Calculated properties

With DFT-HSE06, we obtain for Sn_Ga in GaAgMg2Te4 (I-42m) (substituted fraction x = 1/4) (remark: doubtful: it includes the strain energy of another functional's geometry) a ΔE_sub of 1.4 eV.